formula & system & method & remark & adsorbate binding energy Eb (more negative = stronger binding) [eV] \\
\hline
dicobalt hexacarbonyl tert-butylacetylene adsorbed on α-cristobalite SiO2(101) with 4.9 Si-CH3 per nm² & coverage 0.61 per nm², intact & rev-vdW-DF2//r2SCAN+rVV10 & not checked against measurements & -0.51 \\